Computed values

D022 NbPd3 (space group I4/mmm); HSE12s; DOS within ~0.4 eV of EF 0.374 states/eV per atom
WO3 (space group P4/nmm); HSE06; calculated max. energy gap near EF 1.723 eV; calculated gap between the highest occupied and lowest unoccupied levels 1.723 eV; vs experiment: WO3 (P21/c): band gap = 2.6 eV (bulk)
BeCd2SeTe2(010) (space group Imm2), thickness t = 6.4 Å; HSE06; surface energy γ 0.3 J m⁻²
Zn8S5SeTe2 (space group P3m1), neutral vacancy on the zinc sublattice (site 3 of 8), 48-atom supercell; PBEsol; average outward movement of the atoms coordinating the defect site -0.139 Å; largest displacement of a host atom 0.258 Å